r2SCAN+D4 run on ordered BiSb3Se0.5S2.5Te3 (#6) (remark: doubtful: it includes the strain energy of another functional's geometry) finished: enthalpy of mixing ΔH_mix from the R3m end members BiSb3Se3Te3 and BiSb3S3Te3 = -0.293 meV atom⁻¹